Simulation summary

r²SCAN gives cubic GaVO4 (space group Pa-3) a mass per unit volume of 3.18 g/cm³, an E_hull (compound itself excluded from the hull) of 34 meV atom⁻¹ and a cohesive energy per atom of 5.44 eV atom⁻¹. HSE gives trigonal AlSiCN (space group P3m1) a theoretical lowest direct bandgap of 5.36 eV. r²SCAN gives Mg2Fe3Si3N8 (space group P1) a K0 of 186 GPa. r²SCAN gives cubic Ac3Sb2S2 (space group I213) (remark: the magnetic order is undecided) a net spin moment of 0.04 μ_B/atom. r²SCAN predicts that the (310) cubic Hf3TaN4 surface (space group Pm-3m) has a surface energy σ of 2.00 J/m². r²SCAN+rVV10 predicts that tetragonal Tb2MnO4(PO4) (space group I-4m2) (remark: 4f moments left out; the magnetic order is undecided) has a largest atom-resolved magnetic moment of 1.43 μB, a magnetic polarization J of 0.15 T and a lowest energy among non-FM spin configurations, referenced to FM of -1 meV per magnetic atom. r²SCAN predicts that tetragonal DyThNi3P3O (space group P4/nmm) has a rigidity modulus of 88 GPa and a modulus of elasticity of 225 GPa. HSE gives monoclinic Ge5P6Se5 (space group Pm) a theoretical band gap of 0.68 eV.